Calculated properties

Crystal & Space group & System & Functional & Remark & Result \\
\hline
Ge(100)-(2×1), with one H on each dimer atom & - & adsorbed product of the step Ge-H* + InMe3 → Ge-InMe2* + CH4, coverage 0.78 per nm² & r²SCAN on r²SCAN+rVV10 geometries & the product may have lower forms & vacuum level (VL) shift due to the adsorbate, referenced to the adsorbate-free surface -0.33 eV \\
bare Rh(111) & - & C atom (in CH3; bonded to 3 H, and to 3 Rh of the surface) of the adsorbed product of the step Pt(MeCp)Me3 → Pt(MeCp)Me2* + Me*, coverage 1.01 per nm² & r²SCAN on r²SCAN+rVV10 geometries & the product may have lower forms & ground-state q$_{Bader}$(C) -0.40 e; QTAIM charge of C in the presence of the core hole, including the hole's charge -1.16 e; core-hole-induced increase in the adsorbate's Bader electron count (overestimates CT) 0.83 \\
H-decorated V_O near the interface of SiO$_2$ on Si$_{0.75}$Ge$_{0.25}$(001) strained to match Si & - & distance from interface 1 into the amorphous SiO$_2$: 0.4 Å & HSE06 & one site in one model; its depth differs with its charge & net spin polarization N↑ − N↓ in charge state 0 1 μ_B; shortest bond distance from the H atom, to a neighbouring Si, charge state 0 1.454 angstrom; Q(H) from IAO analysis, charge state 0 -0.19 e; largest Hirshfeld-projected spin on any one atom, an Si atom, charge state 0 0.55 μ_B \\
Co & P63/mmc & F trapped at a vacancy, ferromagnetic, F next to 9 Co & r²SCAN on rescaled RPBE geometries & not checked against measurements; this functional tends to overestimate metals' moments & binding energy of interstitial fluorine to the vacancy excluding ZPE (positive for attraction) 2.74 eV; E$_{bind}$ of the F interstitial to the vacancy (positive if bound, ZPVE calculated with RPBE) 2.79 eV \\
tetragonal NbAl$_3$ & I4/mmm & Be$_\text{Nb}$ & RPBE on r²SCAN geometries & not checked against measurements & defect formation energy of dissolved Be, chemical potentials fixed by bulk Be and bulk Nb 3.49 eV \\
the reaction ZrCpCl3* + AlCl3* → ZrCpCl2* + AlCl4* on Al-terminated D023-ZrAl3(110) & - & - & RPBE//rev-vdW-DF2 & this method puts whole depositions too far uphill & reaction energy with each species adsorbed separately -0.08 eV \\
Ir(111) (clean) & - & band of the antisymmetric deformation of CH3 bonded to Si (mixed with the antisymmetric deformation of CH3 bonded to N; umbrella of CH3 bonded to N; 5 modes per cell) at the reacting site after the step SiMe3* → SiMe2* + Me* (earlier: SiMe3(NMe2) dissociates at its bond to NMe2), A$_{cell}$ = 1.0 nm² & r²SCAN+rVV10 & such values missed their lab check in r2SCAN+rVV10; the product may have lower forms & harmonic frequency ω of the band's lowest-frequency mode 1402 cm-1; harmonic vibrational frequency of the band's highest mode 1428 cm-1 \\
diamond cubic Si & Fd-3m & nearest-neighbor Bi$_\text{Si}$–Te$_\text{Si}$ pair, total magnetic moment 0 μB for q = +1 and 1 μB for q = 0 & HSE06 & it has rearranged away from the named sites; depends on the cell's size; such barriers missed their lab check, and real ones can be far lower & nonradiative electron capture barrier in the Marcus approximation, charge state +1 before capture 0.02 eV \\